First-principles data

Calculations on MgCu3Zn9 [P-1] with r²SCAN yield a DOS near E_F (about ±0.4 eV) of 0.271 states/eV per atom. With HSE, we obtain for a neutral Au vacancy (5-fold site) in Ba2Au3InGa4 [P-4m2] (30-atom cell) a DOS near E_F (about ±0.4 eV) of 0.420 states/eV per atom. With r²SCAN+SOC, we obtain for a substitutional lead impurity at the tin site (Pb_Sn) in Sc4Ru2GaSn [R-3m] (1 out of 4) a DOS near E_F (about ±0.4 eV) of 0.486 states/eV per atom. Calculations on a substitutional molybdenum impurity at the platinum site (Mo_Pt) in fluorite-type PtAl2 (1 out of 16) with WC yield a DOS near E_F (about ±0.4 eV) of 0.399 states/eV per atom. Calculations on a substitutional platinum impurity at the palladium site (Pt_Pd) (5-fold site) in MgPd4Sn2 [R-3m] (1 out of 16) with v2-sregTM yield a DOS near E_F (about ±0.4 eV) of 0.468 states/eV per atom. With HSE, we obtain for a substitutional strontium impurity at the lanthanum site (Sr_La) (17-fold site) in La3Ru2Zn9 [C2/m] (1 out of 6) a DOS near E_F (about ±0.4 eV) of 0.513 states/eV per atom. Calculations on a substitutional osmium impurity at the iron site (Os_Fe) (9-fold site) in Fe3Al4 [I4/mmm] (1 out of 15) with GGA-PBEsol yield a DOS near E_F (about ±0.4 eV) of 0.493 states/eV per atom, a spin polarisation of the electronic states near the Fermi level of 13.14 %, a net μ_spin per cell of 14.79 μ_B and a maximum local spin moment of 1.934 μ_B. With r²SCAN, we obtain for a substitutional lead impurity at the tantalum site (Pb_Ta) in TaMo6 [R-3] (1 out of 5) a DOS near E_F (about ±0.4 eV) of 0.558 states/eV per atom. Calculations on a substitutional copper impurity at the ruthenium site (Cu_Ru) (site 4 of 10) in MoRu5Co [P3m1] (Cu doping level: 10%) with r²SCAN yield a DOS near E_F (about ±0.4 eV) of 0.944 states/eV per atom, a spin polarisation of the electronic states near the Fermi level of -4.07 %, a net μ_spin per cell of 3.101 μ_B and a maximum local spin moment of 1.770 μ_B. Calculations on Br substituting for S (site 3 of 3) in HfZrS3Te [P-3m1] (1 in 18) with HSE06+D3(BJ) yield a DOS near E_F (about ±0.4 eV) of 0.226 states/eV per atom. With DFT-LDA, we obtain for a neutral carbon-site vacancy (v_C) (next to 1 Mo, 4 Ti and 1 V) in Ti6VMoC4 [R3m] (24-atom host supercell) a DOS near E_F (about ±0.4 eV) of 0.820 states/eV per atom. With v2-sregTM, we obtain for a substitutional vanadium impurity at the titanium site in TiMo3Si2C6 [P3m1] (1 out of 4) a DOS near E_F (about ±0.4 eV) of 0.449 states/eV per atom. With DFT-LDA, we obtain for Si substituting for Sb (site 1 of 2) in MnCoSb [Fm-3m] (1 in 8) a DOS near E_F (about ±0.4 eV) of 0.524 states/eV per atom, a spin polarisation of the electronic states near the Fermi level of 11.33 %, a net μ_spin per cell of 28.98 μ_B and a maximum local spin moment of 3.324 μ_B. With GGA-PBEsol, we obtain for a neutral lanthanum-site vacancy (V_La) in CaLa2In9 [P4/mmm] (24-atom host supercell) a DOS near E_F (about ±0.4 eV) of 0.542 states/eV per atom. Calculations on a neutral ruthenium-site vacancy (V_Ru) (next to 3 In and 6 La) in LaRuIn [P31m] (27-atom host supercell) with HSE yield a DOS near E_F (about ±0.4 eV) of 0.617 states/eV per atom. Calculations on a substitutional platinum impurity at the iron site (Pt_Fe) in CsCl-type FeAl (Pt doping level: 25%) with DFT-LDA (remark: doubtful: the result may owe much to the strain of another method's geometry) yield a DOS near E_F (about ±0.4 eV) of 0.979 states/eV per atom, a spin polarisation of the electronic states near the Fermi level of -33.23 %, a net μ_spin per cell of 1.105 μ_B and a maximum local spin moment of 0.404 μ_B.